Computed values

According to HSE06 hybrid DFT, a Ti$_{5}$CuAl$_{4}$(101) slab (space group No. 123) (11.1-Å-thick slab) (remark: doubtful: it includes the strain energy of another functional's geometry) has a surface energy of 2.25 J/m2.
At the SCAN+rVV10 level, an Al$_{3}$BN$_{2}$P$_{2}$(11-20) slab (space group No. 156) (8.2-Å-thick slab) (remark: doubtful: it includes the strain energy of another functional's geometry) shows a surface energy of 0.77 J/m2.
According to r²SCAN+rVV10, a PbCd$_{2}$Se$_{3}$(010) slab (space group No. 15) (18.5-Å-thick slab) has a surface energy of 0.52 J/m2.
At the HISS level, a FePt$_{2}$Ni(100) slab (space group No. 119) (9.3-Å-thick slab) (remark: doubtful: it includes the strain energy of another functional's geometry) shows a surface energy of 1.77 J/m2.
According to EAM (force field), a Co$_{2}$NiCu$_{3}$(11-20) slab (space group No. 156) (3.7-Å-thick slab) has a surface energy of 1.97 J/m2.
According to HSEsol+SOC, the (110) surface of BaIrIn2 (space group Cmcm) (4.1 Å film) (remark: doubtful: it includes the strain energy of another functional's geometry) has a surface energy of 0.86 J/m2.
At the r²SCAN+SOC level, the (11-20) surface of Hf4InC2Sb (space group P-6m2) (5.0 Å film) (remark: doubtful: it includes the strain energy of another functional's geometry) shows a surface energy of 2.04 J/m2.
According to HSE06 hybrid DFT, a Sr$_{3}$Ca$_{5}$(11-20) slab (space group No. 166) (10.0-Å-thick slab) (remark: doubtful: it includes the strain energy of another functional's geometry) has a surface energy of 0.47 J/m2.
According to DFT (PBEsol), the (100) surface of LaPt2ZnSi (space group P4/nmm) (4.2 Å film) has a surface energy of 1.22 J/m2.
According to MACE-MPA-0 (machine-learned potential), the (001) surface of CaNi4Ge6 (space group I-42m) (8.7 Å film) has a surface energy of 0.80 J/m2.
At the r2SCAN meta-GGA level, a HgTl$_{4}$S$_{2}$(100) slab (space group No. 2) (3.9-Å-thick slab) shows a surface energy of 0.21 J/m2.
According to DFT (PBEsol), a ZnHfN$_{2}$(11-20) slab (space group No. 166) (6.6-Å-thick slab) has a surface energy of 1.26 J/m2.
At the DFT-LDA level, a molybdenum monoarsenide(11-20) slab (space group No. 187) (6.6-Å-thick slab) (remark: doubtful: it includes the strain energy of another functional's geometry) shows a surface energy of 2.16 J/m2.
At the vdW-DF-C09 level, the (110) surface of RhPt5Pd4 (space group P4/mmm) (7.8 Å film) (remark: doubtful: it includes the strain energy of another functional's geometry) shows a surface energy of 2.51 J/m2.
According to r2SCAN meta-GGA, an YCo$_{2}$Ge$_{2}$(100) slab (space group No. 139) (3.9-Å-thick slab) has a surface energy of 1.80 J/m2.
At the DFT (PBEsol) level, a Ti$_{2}$VSi$_{3}$(010) slab (space group No. 38) (7.5-Å-thick slab) shows a surface energy of 2.28 J/m2.
At the MACE-MPA-0 (machine-learned potential) level, the (10-10) surface of WCo (space group R-3m) (5.4 Å film) shows a surface energy of 2.45 J/m2.
According to r²SCAN+SOC, a Sc$_{4}$STe$_{5}$(010) slab (space group No. 12) (7.8-Å-thick slab) (remark: doubtful: it includes the strain energy of another functional's geometry) has a surface energy of 0.53 J/m2.
At the HSE06 hybrid DFT level, the (001) surface of Pt2Cu (space group Cmcm) (7.7 Å film) (remark: doubtful: it includes the strain energy of another functional's geometry) shows a surface energy of 1.96 J/m2.
At the AM05 level, the (100) surface of Fe2RhAu (space group I4/mmm) (7.6 Å film) (remark: doubtful: it includes the strain energy of another functional's geometry) shows a surface energy of 2.39 J/m2.
According to HSE06 hybrid DFT, a La$_{3}$Rh$_{2}$NiSn$_{3}$(10-10) slab (space group No. 189) (12.9-Å-thick slab) (remark: doubtful: it includes the strain energy of another functional's geometry) has a surface energy of 1.10 J/m2.
According to HSE06 hybrid DFT, a Ni$_{2}$AgIn$_{2}$(0001) slab (space group No. 164) (10.4-Å-thick slab) (remark: doubtful: it includes the strain energy of another functional's geometry) has a surface energy of 1.09 J/m2.
At the PET-OMat-S (machine-learned potential) level, an InAl$_{4}$As$_{3}$Sb$_{2}$(100) slab (space group No. 5) (18.8-Å-thick slab) shows a surface energy of 0.98 J/m2.
At the HSE06 hybrid DFT level, an AcZnAsO(100) slab (space group No. 129) (8.3-Å-thick slab) shows a surface energy of 0.83 J/m2.
According to PET-MAD-S 1.6 (machine-learned potential), the (010) surface of Th2Al2C3 (space group Pnnm) (17.3 Å film) has a surface energy of 2.18 J/m2.
According to HSEsol, a Ti$_{2}$Ni(100) slab (space group No. 140) (11.9-Å-thick slab) (remark: doubtful: it includes the strain energy of another functional's geometry) has a surface energy of 2.35 J/m2.
At the r2SCAN meta-GGA level, a Ca$_{6}$S$_{5}$(010) slab (space group No. 12) (11.9-Å-thick slab) shows a surface energy of 0.99 J/m2.
According to HSE06 hybrid DFT, a Ti$_{3}$Pt$_{2}$NiGe$_{3}$(11-20) slab (space group No. 156) (6.2-Å-thick slab) (remark: doubtful: it includes the strain energy of another functional's geometry) has a surface energy of 2.24 J/m2.
At the r²SCAN+SOC level, a Sr$_{2}$HfS$_{4}$(100) slab (space group No. 55) (10.9-Å-thick slab) (remark: doubtful: it includes the strain energy of another functional's geometry) shows a surface energy of 0.91 J/m2.
At the PET-OMAD-S (machine-learned potential) level, a Ti$_{4}$VGe$_{3}$(101) slab (space group No. 140) (8.8-Å-thick slab) shows a surface energy of 1.98 J/m2.
According to DFT (PBEsol), an IrPd$_{5}$(11-20) slab (space group No. 187) (5.5-Å-thick slab) has a surface energy of 2.13 J/m2.
According to r2SCAN meta-GGA, a Sc$_{4}$IrCu$_{2}$Zn(10-10) slab (space group No. 166) (5.3-Å-thick slab) has a surface energy of 1.62 J/m2.